compound; symmetry; functional; absolute value of the nuclear quadrupole coupling constant of arsenic [MHz]; As NQR frequency ν_NQR (highest line) [MHz]
Ta4SiC2As; P-6m2; r2SCAN; 7.79; 3.90